Calculations on the band of the bend of OH bonded to Si (the higher in wavenumber of 2 such; one mode per cell) at the reacting site after the step O-H* + O-Ru(C5H5)* → (O)2Ru* + CpH (earlier: RuCp2 binds at O-H and loses Cp as CpH) on amorphous SiO2 with 4.1 OH per nm² (1.5 nm² cell) with rev-vdW-DF2 (remark: not checked against measurements; one small patch, and a learned potential made the glass; the product may have lower forms) yield an infrared intensity (per cell, field normal to the surface) of 1.4 km/mol. With rev-vdW-DF2, we obtain for the band of the S-H stretch of weakly hydrogen-bonded SH bonded to Si and Zn (one mode per cell) at the reacting site after the step S-H* + SiMe3(NMe2) → S-SiMe3* + HNMe2 on one-third dissociated H2S monolayer on zinc-blende ZnS(110) (one molecule per surface Zn, fragments SH and H) (in-plane cell area of 1.2 nm²) (remark: not checked against measurements; the product may have lower forms) an infrared intensity (per cell, field normal to the surface) of 6.6 km/mol.